With r2SCANh, we obtain for BiScO4 in I41md a net magnetic moment μ of 0.00 Bohr magnetons per atom. Calculations on Cu$_2$PbTeSe$_2$ in Cmc2$_1$ with r2SCAN+rVV10 yield a net magnetic moment μ of 0.00 Bohr magnetons per atom. Calculations on spinel zinc ferrite with HSE yield a net magnetic moment μ of 1.43 Bohr magnetons per atom. With r2SCAN+rVV10, we obtain for Ga$_2$C$_4$As$_2$N$_2$H$_{16}$Se$_7$ in C2/c a net magnetic moment μ of 0.00 Bohr magnetons per atom. Calculations on CaRhBi2 in Cmcm with r²SCAN yield a net magnetic moment μ of 0.00 Bohr magnetons per atom. Calculations on Co$_4$H (cobalt hydride) in P$\bar{3}$m1 with r²SCAN yield a net magnetic moment μ of 1.37 Bohr magnetons per atom. With r²SCAN, we obtain for SrMg4Tl2 in P42/mnm a net magnetic moment μ of 0.00 Bohr magnetons per atom. With HSE06+D3, we obtain for CuSbS3 in R-3 a net magnetic moment μ of 0.00 Bohr magnetons per atom. Calculations on BaZnO$_2$ (barium zincate) in P3$_1$21 with r2SCAN+rVV10 yield a net magnetic moment μ of 0.00 Bohr magnetons per atom. With r2SCAN+U, we obtain for VLuO$_3$ perovskite a net magnetic moment μ of 0.40 Bohr magnetons per atom. Calculations on Ag$_2$BeSnTe$_4$ (silver beryllium tin telluride) in I$\bar{4}$2m with r²SCAN yield a net magnetic moment μ of 0.00 Bohr magnetons per atom. Calculations on Ti$_5$Te$_4$ (titanium telluride) in I4/m with r2SCAN+rVV10 yield a net magnetic moment μ of 0.00 Bohr magnetons per atom. With r2SCAN+rVV10, we obtain for K$_2$GeH$_6$ in Fm$\bar{3}$m a net magnetic moment μ of 0.00 Bohr magnetons per atom. With r2SCAN+rVV10, we obtain for tetragonal RaY₂O₂ in No. 139 a net magnetic moment μ of 0.00 Bohr magnetons per atom. With r2SCAN+rVV10, we obtain for Rb2Au3 in Immm a net magnetic moment μ of 0.00 Bohr magnetons per atom. With r2SCANh, we obtain for ordered Sr$_{0.5}$Ca$_{0.5}$O$_2$ in C2/m a net magnetic moment μ of 0.00 Bohr magnetons per atom.